Simulation summary

S3 Sn2 Te1 (space group #156) was studied in rVV10, where its N(E) within ~0.2 eV of EF equals 0.336 states/eV per atom, its polycrystalline shear modulus in the Voigt-Reuss-Hill approximation equals 13.42 GPa, its Hill-averaged Young's modulus equals 35.16 GPa, its single-crystal elastic constant C11 equals 74.31 GPa, its single-crystal elastic constant C12 equals 28.64 GPa and its single-crystal elastic constant C13 equals 17.15 GPa. P4 Pb3 (space group #215) was studied in PBEsol+D3 (remark: doubtful: this method may have relaxed the cell to another structure than the given one), where its N(E) within ~0.2 eV of EF equals 0.648 states/eV per atom. Within HSE06 hybrid DFT, Pb1 Rb2 S2 (space group #72) is found to have a calculated minimum vertical band gap of 2.213 eV and a mh* (harmonic average over directions) of 2.458 m_0. O10 P2 U1 Zn2 (space group #12) was studied in HISS, where its calculated minimum vertical band gap equals 5.176 eV. La2FeIr4Ge3 (space group P-4m2) was studied in DFT (PBEsol) (remark: not the ground state), where its net spin moment equals 0.24 μB/atom. Within DFT (PBEsol), Fe4CoGa5 (space group P4/mmm) is found to have a N(E) within ~0.2 eV of EF of 0.971 states/eV per atom, a spin polarisation near the Fermi level of -67.52 %, a largest local spin magnetic moment μ_spin of 0.741 Bohr magnetons, a MAE density (easy axis if positive) of -0.081 MJ/m³ and an orbital part of the moment on the most strongly magnetic element of 0.035 Bohr magnetons. Ba1 F1 Ga1 O4 Pb2 (space group #140) was studied in HSE06 hybrid DFT, where its calculated band gap Eg equals 3.15 eV. Within SG4, Mg1 Se2 Zn1 (space group #8) is found to have a ΔE relative to the Pmc21 configuration of 5.994 meV/atom. Within SOGGA, Hf2 Te6 Ti1 (space group #12) (+2% biaxial strain in the (100) plane) is found to have a N(E) within ~0.2 eV of EF of 0.354 states/eV per atom. Ni3 Pd1 Pt1 Zr1 (space group #9) was studied in EAM (force field), where its atomic volume equals 13.8 Å³/atom. Ag1 Pd2 Sn4 (space group #166) was studied in PET-OMat-S (machine-learned potential), where its E_form equals -0.31 eV per atom. Within DFT (PBEsol), Co1 Pd4 Pt3 (space group #12) (on the lattice of CoPt3Ni4) is found to have a N(E) within ~0.2 eV of EF of 1.220 states/eV per atom, a spin polarisation near the Fermi level of -17.78 % and a largest local spin magnetic moment μ_spin of 1.905 Bohr magnetons. Within DFT (PBEsol), B4 Ti1 (space group #71) is found to have an atomic volume of 8.4 Å³/atom. Al1 La1 O4 Sr1 (space group #107) was studied in DFT-LDA (remark: doubtful), where its mh* (harmonic average over directions) equals 1.793 m_0. Ag2InAsS4 (space group Aem2) was studied in DFT (PBEsol), where its atomic volume equals 23.1 Å³/atom. Al1 Ca1 La1 S4 (space group #11) was studied in HSE06 hybrid DFT, where its calculated minimum vertical band gap equals 2.856 eV.